When monoclinic Y$_5$As$_2$O$_{10}$Br (C2/m) is calculated with r2SCAN, the field gradient Vzz (As) is -25.0 ×10²¹ V/m², the field gradient's asymmetry (As) is 0.21, the quadrupole coupling size (As) is 188 MHz, the highest NQR line (As) is 94.7 MHz, the field gradient Vzz (Br) is 9.96 ×10²¹ V/m² and the field gradient's asymmetry (Br) is 0.26.

When orthorhombic Bi$_4$In$_2$Sr$_3$ (Pnnm) is calculated with r2SCAN+rVV10, the field gradient Vzz (In) is -5.06 ×10²¹ V/m², the field gradient's asymmetry (In) is 0.58, the quadrupole coupling size (In) is 94.5 MHz and the highest NQR line (In) is 15.3 MHz.

When monoclinic CrRbP$_2$O$_5$S$_2$ (C2) is calculated with r2SCAN, the field gradient Vzz (Rb) is -1.12 ×10²¹ V/m², the field gradient's asymmetry (Rb) is 0.96, the quadrupole coupling size (Rb) is 3.61 MHz, the highest NQR line (Rb) is 2.06 MHz, the field gradient Vzz (Cr) is 2.59 ×10²¹ V/m² and the field gradient's asymmetry (Cr) is 0.12.

We ran r2SCAN+rVV10 on orthorhombic Bi$_2$PtFr$_2$ (Cmcm) and found that its field gradient Vzz (Bi) is 54.5 ×10²¹ V/m², its field gradient's asymmetry (Bi) is 0.14, its quadrupole coupling size (Bi) is 556 MHz and its highest NQR line (Bi) is 92.5 MHz.

We ran r2SCAN on monoclinic Cs$_2$SiH$_4$F$_2$ (C2/m) and found that its field gradient Vzz (Cs) is -4.50 ×10²¹ V/m², its field gradient's asymmetry (Cs) is 0.68, its quadrupole coupling size (Cs) is 0.373 MHz, its highest NQR line (Cs) is 0.076 MHz, its field gradient Vzz (Si) is 7.81 ×10²¹ V/m² and its field gradient's asymmetry (Si) is 0.01.

When monoclinic sodium trisilicate (C2/c) is calculated with r2SCAN, the field gradient Vzz (Na) is 1.20 ×10²¹ V/m², the field gradient's asymmetry (Na) is 0.44, the quadrupole coupling size (Na) is 3.02 MHz and the highest NQR line (Na) is 1.56 MHz.

We ran r2SCAN on tetragonal PdIr$_8$ (I4/mmm) and found that its field gradient Vzz (Pd) is -0.67 ×10²¹ V/m², its field gradient's asymmetry (Pd) is 0.00, its quadrupole coupling size (Pd) is 10.7 MHz and its highest NQR line (Pd) is 3.21 MHz.

When monoclinic SnGaZn$_{11}$ (C2/m) is calculated with r2SCAN, the field gradient Vzz (Ga) is 2.22 ×10²¹ V/m², the field gradient's asymmetry (Ga) is 0.40, the quadrupole coupling size (Ga) is 9.19 MHz, the highest NQR line (Ga) is 4.71 MHz, the field gradient Vzz (Sn) is 1.24 ×10²¹ V/m² and the field gradient's asymmetry (Sn) is 0.41.

When monoclinic Ag$_2$NaSbBr$_8$ (P2/m) is calculated with r2SCAN+rVV10, the field gradient Vzz (Sb) is 7.15 ×10²¹ V/m², the field gradient's asymmetry (Sb) is 0.37, the quadrupole coupling size (Sb) is 93.9 MHz and the highest NQR line (Sb) is 27.4 MHz.

When tetragonal GaPtRuTi (I$\bar{4}$m2) is calculated with r2SCAN, the field gradient Vzz (Ti) is -0.90 ×10²¹ V/m², the field gradient's asymmetry (Ti) is 0.00, the quadrupole coupling size (Ti) is 5.35 MHz, the highest NQR line (Ti) is 1.15 MHz, the field gradient Vzz (Ru) is 4.73 ×10²¹ V/m² and the field gradient's asymmetry (Ru) is 0.00.

We ran r2SCAN on CrRh4 (I4/mmm) and found that its field gradient Vzz (Cr) is -1.26 ×10²¹ V/m², its field gradient's asymmetry (Cr) is 0.18, its quadrupole coupling size (Cr) is 4.56 MHz and its highest NQR line (Cr) is 2.29 MHz.

We ran r2SCAN+rVV10 on triclinic PdMnO$_6$ (P1) and found that its field gradient Vzz (Mn) is 10.2 ×10²¹ V/m², its field gradient's asymmetry (Mn) is 0.34, its quadrupole coupling size (Mn) is 81.2 MHz and its highest NQR line (Mn) is 23.8 MHz.

When triclinic V$_2$MgO$_2$F$_6$ (P1) is calculated with r2SCAN+U, the field gradient Vzz (Mg) is 0.63 ×10²¹ V/m², the field gradient's asymmetry (Mg) is 0.36, the quadrupole coupling size (Mg) is 3.02 MHz and the highest NQR line (Mg) is 0.884 MHz.

We ran r2SCAN on orthorhombic Zn$_2$Pd$_8$Mn (Immm) and found that its field gradient Vzz (Mn) is 0.90 ×10²¹ V/m², its field gradient's asymmetry (Mn) is 0.21, its quadrupole coupling size (Mn) is 7.18 MHz, its highest NQR line (Mn) is 2.13 MHz, its field gradient Vzz (Zn) is -0.87 ×10²¹ V/m² and its field gradient's asymmetry (Zn) is 0.90.

We ran r2SCAN+rVV10 on CsK2LiI4 (Cmcm) and found that its field gradient Vzz (Cs) is -0.99 ×10²¹ V/m², its field gradient's asymmetry (Cs) is 0.33, its quadrupole coupling size (Cs) is 0.082 MHz, its highest NQR line (Cs) is 0.017 MHz, its field gradient Vzz (K) is 0.40 ×10²¹ V/m² and its field gradient's asymmetry (K) is 0.24.

When ferroelectric RbH2PO4 (Fdd2) is calculated with r2SCAN, the field gradient Vzz (Rb) is -2.84 ×10²¹ V/m², the field gradient's asymmetry (Rb) is 0.71, the quadrupole coupling size (Rb) is 9.16 MHz, the highest NQR line (Rb) is 4.95 MHz, the field gradient Vzz (H) is 1.90 ×10²¹ V/m² and the field gradient's asymmetry (H) is 0.12.